Calculated properties

α-cristobalite SiO2(101) with 4.9 single silanols per nm², surface O atom (bonded to Si, and to Mo of the adsorbate; 0.2 Å above the adsorbate-free surface's top heavy atom) beside the adsorbed product of the step O-H* + Mo(NtBu)2(NMe2)2 → O-Mo(NtBu)(NHtBu)(NMe2)2*, coverage 0.61 per nm²
functional: r²SCAN ΔSCF on r²SCAN+rVV10 geometries
remark: its lab check passed, but had no case like this; the product may have lower forms
core-level O 1s binding energy (from the vacuum level of the adsorbate-free surface, calibrated to one measured line): 535.61 eV
core-level O 1s binding-energy shift (relative to the substrate's own line): -2.37 eV
initial-state part of the O 1s shift (relative to the substrate's own line): -1.40 eV
final-state (screening) part of the O 1s shift (relative to the substrate's own line): -0.97 eV

hydroxylated monoclinic HfO2(-111), with 2.3 terminal OH and 2.3 bridging OH per nm², surface O atom (bonded to 2 Hf, and to Zr of the adsorbate; accepting an H bond from O; 0.7 Å below the adsorbate-free surface's top heavy atom) beside reacted ZrCl4 (split into Cl3Zr (on Hf and O) and Cl (on Hf)), coverage 0.76 per nm²
functional: PBEsol ΔSCF on r²SCAN+rVV10 geometries
remark: its lab check passed, but had no case like this; other products may be lower
core-level O 1s binding energy (from the vacuum level of the adsorbate-free surface, calibrated to one measured line): 535.65 eV
core-level O 1s binding-energy shift (relative to the substrate's own line): 0.30 eV